Computed values

CuLaO₂ (P6₃/mmc) by r2SCAN meta-GGA -> lattice constant a 3.843 Å, lattice constant c 11.30 Å, density 5.385 g/cm³, mean distance to the nearest neighbour 1.963 Å, shortest distance from O to its first shell of neighbours 1.804 Å, longest distance from O to its first shell of neighbours 1.804 Å
L11 CuPt (R-3m), biaxially strained by +4.5% in the (11-20) plane by HSE03 -> calculated band gap 0.00 eV
InAl4Sb5 (I-4m2), -0.8% biaxial strain in the (001) plane by r2SCAN meta-GGA -> energy relative to the unstrained cell 1.024 meV/atom, mean in-plane stress, positive in tension -0.679 GPa
ruthenium(VIII) oxide (RuO₄) (C2/c) by HSE06+D3 -> lowest optical phonon at the zone centre (negative if imaginary) 42.40 cm⁻¹